| Formula | Case | Theory | Remark | C_Q (e²qQ/h) of ¹⁷O [MHz] | η (EFG) |
|---|---|---|---|---|---|
| amorphous InGaZnO4 | O atom (bonded to 2 In, 1 Ga and 1 Zn; 3.60 Å from the defect) at an O vacancy holding two H (charge +2; as one H on metal and a hydroxyl; the missing O was bonded to 2 In and 1 Ga; nearest metals Ga at 1.8 Å, In at 2.1 Å, In at 3.0 Å, Ga at 3.7 Å and Ga at 3.7 Å) | r2SCAN | such values missed their lab check; a learned potential made the glass | 2.98 | 0.82 |